Calculated properties

Crystal, System, Theory, Remark, Result
amorphous ternary oxide containing indium and zinc in a mole ratio of 1 to 1, "In atom (with a share of the trapped electrons; neighbours O at 2.13, 2.18, 2.22, 2.25 and 2.62 Å; nearest metal Zn at 2.74 Å; 1.96 Å from the defect) at an O vacancy (charge 0; the missing O was bonded to 3 In and 1 Zn; nearest metals Zn at 1.6 Å, In at 2.0 Å, In at 2.0 Å, In at 2.9 Å and In at 3.1 Å)", HSE06 ΔSCF on r2SCAN geometries, not checked against measurements; a learned potential made the glass, core-level In 3d binding-energy shift (relative to its element's mean in the defect-free film) -0.16 eV
"amorphous multicomponent oxide with In, Ga and Zn cations in a mole ratio of 2:1:3", "In atom (with a share of the trapped electrons; neighbours O at 2.25, 2.27, 2.31, 2.36 and 2.41 Å; nearest metal Zn at 3.03 Å; 1.91 Å from the defect) at an O vacancy (charge 0; the missing O was bonded to 3 In; nearest metals In at 1.9 Å, In at 2.0 Å, In at 2.6 Å, Ga at 2.7 Å and Ga at 3.2 Å)", r2SCAN ΔSCF, not checked against measurements; a learned potential made the glass, core-level In 3d binding-energy shift (relative to its element's mean in the defect-free film) -0.37 eV
amorphous In-Ga-Zn oxide (In:Ga:Zn = 1:2:1), metal with a share of the trapped electrons at interstitial H (charge -1; with two electrons trapped on metals), r2SCAN ΔSCF, "not checked against measurements; a learned potential made the glass; without the cell's charged background, about 0.2 eV higher per unit of positive charge; some sites may ionize in a larger cell; most sites include a lasting rearrangement of the glass; most sites are probably less stable than at charge +1", "core-level In 3d binding-energy shift (relative to its element's mean in the defect-free film, mean over the 9 sites where it's bonded to 3 O) -0.33 eV; core-level In 3d binding-energy shift (relative to its element's mean in the defect-free film, mean over the 13 sites where it's bonded to 4 O) -0.44 eV; core-level In 3d binding-energy shift (relative to its element's mean in the defect-free film, mean over the 4 sites where it's bonded to 5 O) -0.39 eV"
amorphous ternary oxide containing indium and gallium in a mole ratio of 1 to 2, "In atom (neighbours O at 2.15, 2.24, 2.25, 2.26 and 2.33 Å; H at 1.77 Å; nearest metal Ga at 3.29 Å; 1.77 Å from the defect) at interstitial H (charge -1; as H on metal; nearest metals In at 1.8 Å, Ga at 2.3 Å, Ga at 2.5 Å, In at 3.0 Å and In at 3.1 Å)", r2SCAN ΔSCF, "not checked against measurements; a learned potential made the glass; usually not the lowest form at this charge; without the cell's charged background, about 0.2 eV higher per unit of positive charge", core-level In 3d binding-energy shift (relative to its element's mean in the defect-free film) -0.18 eV
amorphous ternary oxide containing indium and gallium in a mole ratio of 2 to 1, "In atom (with a share of the trapped electrons; neighbours O at 2.13, 2.16, 2.19, 2.35 and 2.37 Å; nearest metal In at 3.14 Å; 1.92 Å from the defect) at an O vacancy (charge 0; the missing O was bonded to 4 In; nearest metals In at 1.7 Å, In at 1.9 Å, In at 2.3 Å, In at 2.4 Å and Ga at 3.5 Å)", HSE06 ΔSCF on r2SCAN geometries, not checked against measurements; a learned potential made the glass; it may ionize in a larger cell, core-level In 3d binding-energy shift (relative to its element's mean in the defect-free film) -0.52 eV
"amorphous multicomponent oxide with In, Ga and Zn cations in a mole ratio of 5:1:6", "In atom (with a share of the trapped electrons; neighbours O at 2.05, 2.18 and 2.18 Å; nearest metal In at 2.89 Å; 1.56 Å from the defect) at an O vacancy (charge 0; the missing O was bonded to 2 In and 2 Zn; nearest metals In at 1.6 Å, In at 1.9 Å, Zn at 2.3 Å, Zn at 2.7 Å and Zn at 2.9 Å)", HSE06 ΔSCF on r2SCAN geometries, not checked against measurements; a learned potential made the glass, core-level In 3d binding-energy shift (relative to its element's mean in the defect-free film) -0.70 eV
amorphous ternary oxide containing indium and gallium in a mole ratio of 1 to 1, "In atom (neighbours O at 2.03, 2.08, 2.22 and 2.22 Å; H at 1.82 Å; nearest metal Ga at 2.92 Å; 1.82 Å from the defect) at an O vacancy holding one H (charge +1; as H on metal; the missing O was bonded to 3 In and 1 Ga; nearest metals In at 2.0 Å, In at 2.1 Å, Ga at 2.4 Å, In at 2.6 Å and In at 3.8 Å)", HSE06 ΔSCF on r2SCAN geometries, "not checked against measurements; a learned potential made the glass; without the cell's charged background, about 0.2 eV higher per unit of positive charge", core-level In 3d binding-energy shift (relative to its element's mean in the defect-free film) 0.31 eV
"amorphous multicomponent oxide with In, Ga and Zn cations in a mole ratio of 10:1:1", "In atom (neighbours O at 2.08, 2.09 and 2.16 Å; H at 1.73 Å; nearest metal In at 3.35 Å; 1.73 Å from the defect) at an O vacancy holding one H (charge +1; as H on metal; the missing O was bonded to 4 In; nearest metals In at 2.0 Å, In at 2.5 Å, In at 2.6 Å, In at 3.4 Å and In at 4.2 Å)", HSE06 ΔSCF on r2SCAN geometries, "not checked against measurements; a learned potential made the glass; without the cell's charged background, about 0.2 eV higher per unit of positive charge", core-level In 3d binding-energy shift (relative to its element's mean in the defect-free film) 0.44 eV
amorphous In-Ga oxide (In:Ga = 1:5), "In atom (with a share of the trapped electrons; neighbours O at 2.17, 2.21, 2.24, 2.32 and 2.33 Å; nearest metal Ga at 2.66 Å; 1.94 Å from the defect) at an O vacancy holding one H (charge -1; as H on metal; the missing O was bonded to 1 In and 2 Ga; nearest metals Ga at 1.7 Å, In at 1.9 Å, Ga at 2.1 Å, Ga at 3.1 Å and Ga at 3.6 Å)", HSE06 ΔSCF on r2SCAN geometries, "not checked against measurements; a learned potential made the glass; metals trap two of the electrons, and in HSE06 such forms are almost never as stable as charge +1; without the cell's charged background, about 0.2 eV higher per unit of positive charge", core-level In 3d binding-energy shift (relative to its element's mean in the defect-free film) -0.42 eV
"amorphous multicomponent oxide with In, Ga and Zn cations in a mole ratio of 4:1:1", "In atom (neighbours O at 2.09, 2.11, 2.16 and 2.25 Å; H at 1.77 Å; nearest metal In at 3.21 Å; 1.77 Å from the defect) at interstitial H (charge -1; as H on metal; nearest metals In at 1.8 Å, Zn at 2.0 Å, In at 2.6 Å, Ga at 3.0 Å and Ga at 3.2 Å)", LAK ΔSCF on r2SCAN geometries, "not checked against measurements; a learned potential made the glass; usually not the lowest form at this charge; without the cell's charged background, about 0.2 eV higher per unit of positive charge", core-level In 3d binding-energy shift (relative to its element's mean in the defect-free film) 0.18 eV
amorphous In-Zn oxide (In:Zn = 1:2), "In atom (neighbours O at 2.08, 2.12, 2.14 and 2.18 Å; H at 1.87 Å; nearest metal In at 3.10 Å; 1.87 Å from the defect) at an O vacancy holding two H (charge +2; as one H on metal and a hydroxyl; the missing O was bonded to 2 In and 2 Zn; nearest metals In at 2.1 Å, Zn at 2.1 Å, Zn at 2.4 Å, In at 2.8 Å and Zn at 3.0 Å)", r2SCAN ΔSCF, "not checked against measurements; a learned potential made the glass; without the cell's charged background, about 0.2 eV higher per unit of positive charge", core-level In 3d binding-energy shift (relative to its element's mean in the defect-free film) 0.00 eV
a-In2O3, "In atom (neighbours O at 2.15, 2.18, 2.24 and 2.25 Å; H at 1.74 Å; nearest metal In at 3.18 Å; 1.74 Å from the defect) at two interstitial H from a split H2 (charge 0; as one H on metal and a hydroxyl; the metals nearest to either H are In at 1.7 Å, In at 2.7 Å, In at 2.8 Å, In at 2.9 Å and In at 3.2 Å)", r2SCAN ΔSCF, not checked against measurements; a learned potential made the glass; includes a lasting rearrangement of the glass, core-level In 3d binding-energy shift (relative to its element's mean in the defect-free film) 0.17 eV
amorphous Al2O3 film on amorphous InGaZnO4, In atom (bonded to 5 O at 2.04 to 2.32 Å; 3.2 Å from the defect's centre; 0.9 Å into the amorphous InGaZnO4 from the interface) at an O vacancy with added N (charge +4; spin moment 1 μB; 3.4 Å into the amorphous InGaZnO4 from the interface) in a stack, r2SCAN ΔSCF on HSE06 geometries, atoms' shifts narrowly missed their lab check; one small model of the interface; the mean of any spin-split line; includes a wider rearrangement of the stack; an unsure alignment; atoms move off their sites; the defect has rebonded away from its first site, core-level In 3d binding-energy shift (relative to the same atom without the defect) 0.56 eV
"amorphous multicomponent oxide with In, Ga and Zn cations in a mole ratio of 3:1:1", "In atom (neighbours O at 2.12, 2.14, 2.18, 2.20, 2.28 and 2.32 Å; nearest metal Zn at 3.31 Å), defect-free, quenched sample 5", LAK ΔSCF on r2SCAN geometries, not checked against measurements; a learned potential made the glass, core-level In 3d binding-energy shift (relative to its element's mean in the defect-free film) -0.18 eV
amorphous ternary oxide containing indium and gallium in a mole ratio of 3 to 1, "In atom (neighbours O at 2.07, 2.12, 2.25, 2.25 and 2.35 Å; nearest metal Ga at 3.24 Å; 3.9 Å from the defect) at an O vacancy (charge +2; the missing O was bonded to 2 In and 1 Ga; nearest metals Ga at 2.0 Å, In at 2.5 Å, In at 3.0 Å, In at 3.2 Å and Ga at 3.4 Å)", HSE06 ΔSCF on r2SCAN geometries, "not checked against measurements; a learned potential made the glass; includes a lasting rearrangement of the glass; without the cell's charged background, about 0.2 eV higher per unit of positive charge", core-level In 3d binding-energy shift (relative to its element's mean in the defect-free film) 0.50 eV
amorphous In-Ga-Zn oxide (In:Ga:Zn = 2:3:1), "In atom (neighbours O at 2.16, 2.20, 2.21, 2.22 and 2.49 Å; H at 1.81 Å; nearest metal Ga at 3.02 Å; 1.81 Å from the defect) at an O vacancy with one H 2.1 Å away (charge -1; as H on metal; the missing O was bonded to 1 In and 2 Ga; the metals nearest to the vacant site are Ga at 1.6 Å, Ga at 1.6 Å, In at 2.3 Å, Ga at 3.5 Å and Ga at 3.8 Å)", HSE06 ΔSCF on r2SCAN geometries, "not checked against measurements; a learned potential made the glass; metals trap two of the electrons, and in HSE06 such forms are almost never as stable as charge +1; without the cell's charged background, about 0.2 eV higher per unit of positive charge", core-level In 3d binding-energy shift (relative to its element's mean in the defect-free film) 0.11 eV
amorphous In-Zn oxide (In:Zn = 5:1), "In atom (with a share of the trapped electrons; neighbours O at 2.10, 2.15, 2.19, 2.33 and 2.60 Å; nearest metal In at 3.10 Å; 1.85 Å from the defect) at an O vacancy (charge 0; the missing O was bonded to 3 In; nearest metals In at 1.7 Å, In at 1.8 Å, In at 2.1 Å, In at 3.5 Å and In at 3.8 Å)", LAK ΔSCF on r2SCAN geometries, not checked against measurements; a learned potential made the glass; it may ionize in a larger cell, core-level In 3d binding-energy shift (relative to its element's mean in the defect-free film) -0.30 eV
amorphous Al2O3 film on amorphous InGaZn4O7, In atom (bonded to 5 O at 2.06 to 2.19 Å; 2.3 Å from the defect's centre; 2.1 Å into the amorphous InGaZn4O7 from the interface) at an O vacancy (charge 0; 1.4 Å into the amorphous InGaZn4O7 from the interface) in a stack, HSE06 ΔSCF, atoms' shifts narrowly missed their lab check; one small model of the interface, core-level In 3d binding-energy shift (relative to the same atom without the defect) 0.09 eV
amorphous SiO2 film on amorphous InGaZnO4, In atom (bonded to 5 O at 2.06 to 2.31 Å; 2.4 Å from the defect's centre; 4.5 Å into the amorphous InGaZnO4 from the interface) at C on O's site with added H (charge +7; 4.5 Å into the amorphous InGaZnO4 from the interface) in a stack, PBEsol ΔSCF on HSE06 geometries, atoms' shifts narrowly missed their lab check; one small model of the interface; includes a wider rearrangement of the stack; an unsure alignment; atoms move off their sites, core-level In 3d binding-energy shift (relative to the same atom without the defect) 0.92 eV; initial-state part of the In 3d shift (relative to the same atom without the defect) 1.12 eV; final-state (screening) part of the In 3d shift (relative to the same atom without the defect) -0.20 eV
a-InGaZnO4 obtained at a quenching rate of 3 K ps⁻¹, "In atom (neighbours O at 2.09, 2.12, 2.14, 2.19, 2.21 and 2.47 Å; nearest metal Zn at 2.80 Å), defect-free, quenched sample 6", r2SCAN ΔSCF, not checked against measurements; a learned potential made the glass, core-level In 3d binding-energy shift (relative to its element's mean in the defect-free film) -0.27 eV
amorphous In-Ga-Zn oxide (In:Ga:Zn = 3:2:1), "In atom (with a share of the trapped electrons; neighbours O at 2.16, 2.19, 2.26 and 2.38 Å; nearest metal In at 3.12 Å; 3.23 Å from the defect) at interstitial H (charge -1; as a hydroxyl; nearest metals Ga at 2.5 Å, In at 2.6 Å, Zn at 2.6 Å, Zn at 3.0 Å and In at 3.1 Å)", r2SCAN ΔSCF, "not checked against measurements; a learned potential made the glass; it may ionize in a larger cell; metals trap two of the electrons, and in HSE06 such forms are almost never as stable as charge +1; includes a lasting rearrangement of the glass; without the cell's charged background, about 0.2 eV higher per unit of positive charge", core-level In 3d binding-energy shift (relative to its element's mean in the defect-free film) -0.44 eV
amorphous ternary oxide containing indium and zinc in a mole ratio of 2 to 1, "In atom (neighbours O at 2.12, 2.13, 2.13 and 2.16 Å; H at 1.78 Å; nearest metal Zn at 3.03 Å; 1.78 Å from the defect) at an O vacancy holding one H (charge -1; as H on metal; the missing O was bonded to 3 In; nearest metals In at 1.9 Å, In at 2.0 Å, In at 2.7 Å, Zn at 3.0 Å and Zn at 3.1 Å)", LAK ΔSCF on r2SCAN geometries, "not checked against measurements; a learned potential made the glass; it may ionize in a larger cell; metals trap two of the electrons, and in HSE06 such forms are almost never as stable as charge +1; without the cell's charged background, about 0.2 eV higher per unit of positive charge", core-level In 3d binding-energy shift (relative to its element's mean in the defect-free film) 0.16 eV
Ge-I, "In substitutional adjacent to a N substitutional, at the measured lattice, charge 0, atom: In with 1 N at 2.34 Å and 3 Ge at 2.60 to 2.61 Å, part of the defect", HSE06 ΔSCF on r2SCAN geometries, "such values missed their lab check, which had only other elements; one k-point can split like atoms by about 0.3 eV", core-level In 3d binding-energy shift (relative to In on Ge's site at charge -1) 0.81 eV
amorphous HfO2 film on amorphous In3GaZn2O8, In atom (bonded to 5 O at 2.05 to 2.34 Å and 1 F at 2.32 Å; bonded to the added F; 3.3 Å into the amorphous In3GaZn2O8 from the interface) at an O vacancy with added F (charge +1; 2.8 Å into the amorphous In3GaZn2O8 from the interface) in a stack, PBEsol ΔSCF on HSE06 geometries, atoms' shifts narrowly missed their lab check; one small model of the interface, core-level In 3d binding-energy shift (relative to the same atom without the defect) 0.36 eV; initial-state part of the In 3d shift (relative to the same atom without the defect) 0.33 eV; final-state (screening) part of the In 3d shift (relative to the same atom without the defect) 0.03 eV
amorphous HfO2 film on amorphous InGaZnO4, In atom (bonded to 5 O at 2.03 to 2.29 Å; 2.7 Å from the defect's centre; 1.3 Å into the amorphous InGaZnO4 from the interface) at an O vacancy (charge +2; 2.4 Å into the amorphous InGaZnO4 from the interface) in a stack, HSE06 ΔSCF, atoms' shifts narrowly missed their lab check; one small model of the interface; includes a wider rearrangement of the stack; atoms move off their sites, core-level In 3d binding-energy shift (relative to the same atom without the defect) 0.54 eV
Al2O3 on As-terminated In0.5Ga0.5As(001), In atom (bonded to 1 H at 2.11 Å and 3 As at 2.56 to 2.58 Å; bonded to the added H; 8.0 Å into the In0.5Ga0.5As from the interface) at interstitial H (charge +1; 9.0 Å into the In0.5Ga0.5As from the interface) in a stack, PBEsol ΔSCF on HSE06 geometries, atoms' shifts narrowly missed their lab check; one small model of the interface; the alloy is an ordered stand-in, core-level In 3d binding-energy shift (relative to the mean line inside the In0.5Ga0.5As without the defect) 0.62 eV; initial-state part of the In 3d shift (relative to the mean line inside the In0.5Ga0.5As without the defect) 0.62 eV; final-state (screening) part of the In 3d shift (relative to the mean line inside the In0.5Ga0.5As without the defect) 0.00 eV
zincblende InP, "P-site S adjacent to an In monovacancy, charge -2, atom: In with 1 S at 2.55 Å and 3 P at 2.56 Å, 2.5 Å from the defect", HSE06 ΔSCF on r2SCAN geometries, "such values missed their lab check, which had only other elements; one k-point can split like atoms by about 0.3 eV", core-level In 3d binding-energy shift (relative to the perfect crystal) -0.19 eV
"amorphous multicomponent oxide with In, Ga and Zn cations in a mole ratio of 2:1:2", "In atom (with a share of the trapped electrons; neighbours O at 2.22, 2.26, 2.32 and 2.35 Å; nearest metal Zn at 2.97 Å; 1.72 Å from the defect) at an O vacancy (charge 0; the missing O was bonded to 3 In and 1 Zn; nearest metals In at 1.7 Å, Zn at 1.8 Å, In at 2.1 Å, In at 2.6 Å and Zn at 3.5 Å)", LAK ΔSCF on r2SCAN geometries, not checked against measurements; a learned potential made the glass, core-level In 3d binding-energy shift (relative to its element's mean in the defect-free film) -0.03 eV
"amorphous multicomponent oxide with In, Ga and Zn cations in a mole ratio of 1:3:6", "In atom (neighbours O at 2.01, 2.03, 2.07 and 2.11 Å; nearest metal Zn at 2.96 Å), defect-free, quenched sample 7", r2SCAN ΔSCF, not checked against measurements; a learned potential made the glass, core-level In 3d binding-energy shift (relative to its element's mean in the defect-free film) 0.34 eV